Calculated properties

When tetragonal ordered ZnSe0.5Te0.5 (space group P-4m2, no. 115) (+0.5% isotropic strain within the (100) plane) is calculated with Stillinger-Weber (force field), the V/N is 25.8 A^3/atom.
When tetragonal AlCuLa2 (space group P4/mmm, no. 123) (under uniaxial strain of -0.5% in the [001] direction) is calculated with GGA-PBE, the density of electronic states g(E) within roughly 0.2 eV on either side of the Fermi level is 0.872 states/eV per atom, the mean Fermi velocity ⟨v_F⟩ is 3.193 10⁵ m/s, the total energy per atom referenced to zero strain is 0.121 meV per atom and the uniaxial stress (+ tensile, − compressive) is -0.234 GPa.
When tetragonal ordered Al0.2Ga0.8As (space group I-4, no. 82) is calculated with WC, the hole effective mass m_h* harmonically averaged over directions is 0.098 m₀.
We ran SevenNet-l3i5 (machine-learned potential) on hexagonal Fe2InSb (space group P-6m2, no. 187) and found that its formation enthalpy is 0.04 eV per atom.